DFT results

antipolar orthorhombic (Pbca) ZrO2 with Sr on 6.25% of the cation sites and compensating vacancies on 3.12% of the O sites, clamped to the polar phase's (001) plane at +2% biaxial strain, in its own lowest orientation, one quasi-random Zr30Sr2O62 cell
functional: HSE06 on r2SCAN+rVV10 geometries
remark: not checked against measurements
HOMO energy relative to the polar Pca2_1 film, anion-aligned: -0.11 eV
lowest unoccupied level relative to that of the polar Pca21 film, aligned at the anions: 0.30 eV

antipolar orthorhombic (Pbca) ZrO2 with Ca on 6.25% of the cation sites and compensating vacancies on 3.12% of the O sites, clamped to the polar phase's (111) plane at 0% biaxial strain, in its own lowest orientation, one quasi-random Zr30Ca2O62 cell
functional: HSE06 on r2SCAN+rVV10 geometries
remark: not checked against measurements; the polar phase is strongly distorted
HOMO energy relative to the polar Pca2_1 film, anion-aligned: -0.14 eV
lowest unoccupied level relative to that of the polar Pca21 film, aligned at the anions: -0.36 eV

monoclinic (P21/c) Hf0.5Zr0.5O2 with Zn on 3.12% of the cation sites and compensating vacancies on 1.56% of the O sites, clamped to the polar phase's (111) plane at 0% biaxial strain, in its own lowest orientation, one quasi-random Zr16Hf15ZnO63 cell
functional: HSE06 on r2SCAN+rVV10 geometries
remark: not checked against measurements; the monoclinic phase is strongly distorted
HOMO energy relative to the polar Pca2_1 film, anion-aligned: -0.13 eV
lowest unoccupied level relative to that of the polar Pca21 film, aligned at the anions: 0.15 eV

antipolar orthorhombic Pbca Hf₀.₅Zr₀.₅O₂ with a gallium cation fraction of 12.5% and a compensating oxygen-vacancy concentration of 3.12% of O sites, clamped to the polar phase's (111) plane at +2% biaxial strain, in its own lowest orientation, one quasi-random Hf14Zr14Ga4O62 cell
functional: HSE06 on r2SCAN+rVV10 geometries
remark: not checked against measurements; the polar phase is strongly distorted
HOMO energy relative to the polar Pca2_1 film, anion-aligned: 0.06 eV
lowest unoccupied level relative to that of the polar Pca21 film, aligned at the anions: 0.22 eV

antipolar orthorhombic Pbca Hf₀.₅Zr₀.₅O₂ with a gadolinium cation fraction of 12.5% and a compensating oxygen-vacancy concentration of 3.12% of O sites, clamped to the polar phase's (001) plane at 0% biaxial strain, in its own lowest orientation, one quasi-random Hf14Zr14Gd4O62 cell
functional: HSE06 on r2SCAN+rVV10 geometries
remark: not checked against measurements; 4f levels left out
HOMO energy relative to the polar Pca2_1 film, anion-aligned: -0.05 eV
lowest unoccupied level relative to that of the polar Pca21 film, aligned at the anions: -0.05 eV

P42/nmc-phase HfO₂ whose cation sites are 6.25% Lu and whose O sites are 1.56% vacant, the vacancies compensating the dopant, clamped to the polar phase's (111) plane at 0% biaxial strain, in its own lowest orientation, one quasi-random Hf30Lu2O63 cell
functional: HSE06 on r2SCAN+rVV10 geometries
remark: not checked against measurements
HOMO energy relative to the polar Pca2_1 film, anion-aligned: -0.05 eV
lowest unoccupied level relative to that of the polar Pca21 film, aligned at the anions: 1.03 eV

polar orthorhombic (Pca21) HfO₂ with La on 6.25% of the cation sites and compensating vacancies on 1.56% of the O sites, clamped to the polar phase's (001) plane at -2% biaxial strain, in its own lowest orientation, one quasi-random Hf30La2O63 cell
functional: HSE06 on r2SCAN+rVV10 geometries
remark: not checked against measurements
HOMO energy relative to the polar Pca2_1 film, anion-aligned: -0.07 eV
lowest unoccupied level relative to that of the polar Pca21 film, aligned at the anions: -0.07 eV

antipolar orthorhombic Pbca HfO₂ with a strontium cation fraction of 6.25% and a compensating oxygen-vacancy concentration of 3.12% of O sites, clamped to the polar phase's (001) plane at +2% biaxial strain, in its own lowest orientation, one quasi-random Hf30Sr2O62 cell
functional: HSE06 on r2SCAN+rVV10 geometries
remark: not checked against measurements
HOMO energy relative to the polar Pca2_1 film, anion-aligned: -0.12 eV
lowest unoccupied level relative to that of the polar Pca21 film, aligned at the anions: 0.63 eV